DFT results

Crystal & Space group & Case & Method & Remark & Energy of formation [eV] \\
\hline
Hf2Sn2S7Se & P3m1 & neutral Hf vacancy (site 1 of 2), 36-atom cell, from the pure elements & LDA & doubtful: it includes the strain energy of another functional's geometry & 7.14 \\
CsHgAlF$_{6}$ & P312 & neutral F vacancy (V$_{F}$), 27 atoms per supercell, pure elements as reference & HSE06 & - & 3.80 \\
Hf$_{4}$NbCN$_{4}$ & R3m & neutral Hf vacancy (V$_{Hf}$) (site 1 of 4), 30 atoms per supercell, pure elements as reference & r2SCAN & doubtful & 1.86 \\
CaScPt2Ga2 & P-3m1 & neutral Sc-on-Pt antisite, 36-atom cell, from the pure elements & r2SCAN & - & 2.59 \\
Co$_{8}$Ni & I4/mmm & neutral antisite Ni on the Co sublattice (Ni$_{Co}$) (next to 10 Co and 2 Ni), 27-atom simulation cell, Co-rich chemical potentials & r2SCAN & - & 0.26 \\
MgGa$_{12}$ & Im$\bar{3}$ & neutral Ga self-interstitial (Ga$_{i}$), 26-atom simulation cell, Mg-rich chemical potentials & PET-MAD-S 1.6 (machine-learned potential) & - & 0.53 \\
In$_{3}$GaAl$_{2}$N$_{6}$ & R3 & neutral In vacancy (V$_{In}$), 24 atoms per supercell, pure elements as reference & HSE06 & - & 6.33 \\
ordered Rb$_{0.8}$K$_{0.2}$I & Immm & neutral I vacancy (V$_{I}$) (site 3 of 3), 30 atoms per supercell, pure elements as reference & HSE06 & - & 3.82 \\
Nb$_{2}$Ti$_{3}$C$_{5}$ & R$\bar{3}$m & neutral N interstitial (N$_{i}$), 40 atoms per supercell, pure elements as reference & r2SCAN+SOC & doubtful: it includes the strain energy of another functional's geometry & 3.46 \\
HfTi$_{2}$TaN$_{4}$ & Pmm2 & neutral antisite Ti on the Ta sublattice (Ti$_{Ta}$), 32 atoms per supercell, pure elements as reference & PET-OMAD-S (machine-learned potential) & - & -0.95 \\
Zr$_{4}$Co$_{7}$Ge$_{6}$ & Im$\bar{3}$m & neutral Co vacancy (V$_{Co}$) (6-fold site), 34 atoms per supercell, pure elements as reference & r2SCAN & - & 1.88 \\
Co4Al3Ge & Pmmm & neutral Ge-on-Al antisite (next to 6 Al and 8 Co), 32-atom cell, from the pure elements & HSE06 & doubtful: it includes the strain energy of another functional's geometry & 0.63 \\
Sn4S4Se3Te & Pm & neutral S vacancy (site 3 of 4), 24-atom cell, from the pure elements & PET-MAD-S 1.6 (machine-learned potential) & doubtful: it includes the strain energy of another functional's geometry & 1.53 \\
ordered Cd$_{0.5}$Hg$_{0.25}$Zn$_{0.25}$S & Pmm2 & neutral Cd vacancy (V$_{Cd}$), 32 atoms per supercell, pure elements as reference & PET-OMAD-S (machine-learned potential) & - & 3.76 \\
MgSn$_{2}$ & R32 & neutral Sn vacancy (V$_{Sn}$) (next to 6 Mg and 6 Sn), 24-atom simulation cell, Sn-rich chemical potentials & MS-PBEl & doubtful: it includes the strain energy of another functional's geometry & 0.56 \\
Zr$_{3}$CuAl$_{3}$Ge$_{2}$ & P$\bar{6}$2m & neutral Ge vacancy (V$_{Ge}$), 27 atoms per supercell, pure elements as reference & rev-vdW-DF2 & doubtful: it includes the strain energy of another functional's geometry & 2.67 \\
β-KP2SbSe6 & P21 & neutral Se vacancy (site 3 of 6), 40-atom cell, from the pure elements & HSE06 & - & 1.01 \\
Nb$_{2}$RhAl$_{3}$ & P6$_{3}$/mmc & neutral antisite Nb on the Rh sublattice (Nb$_{Rh}$), 36 atoms per supercell, pure elements as reference & r2SCAN & - & 2.92 \\
Mg$_{2}$ZnO$_{3}$ & Cmmm & neutral Mg vacancy (V$_{Mg}$) (site 3 of 3), 48 atoms per supercell, pure elements as reference & PBEsol & - & 7.30 \\
ScNbRuRh & F$\bar{4}$3m & neutral antisite Ru on the Sc sublattice (Ru$_{Sc}$), 32 atoms per supercell, pure elements as reference & PBEsol & - & 1.79 \\
Mg$_{2}$PdZn$_{5}$ & I4/mmm & neutral Mg vacancy (V$_{Mg}$), 32 atoms per supercell, pure elements as reference & r2SCAN & - & 0.92 \\
Mg$_{3}$Zr$_{4}$ & P6$_{3}$/m & neutral Zr vacancy (V$_{Zr}$) (next to 3 Mg and 9 Zr), 28-atom simulation cell, Zr-rich chemical potentials & HSE06 & doubtful: it includes the strain energy of another functional's geometry & 2.66 \\
PtPd$_{14}$Cu & Amm2 & neutral antisite Pt on the Pd sublattice (Pt$_{Pd}$) (site 3 of 7), 48 atoms per supercell, pure elements as reference & r2SCAN+rVV10 & - & -0.08 \\
In$_{4}$GaNAs$_{4}$ & I$\bar{4}$ & neutral In vacancy (V$_{In}$), 30 atoms per supercell, pure elements as reference & HSE06 & doubtful: it includes the strain energy of another functional's geometry & 4.66 \\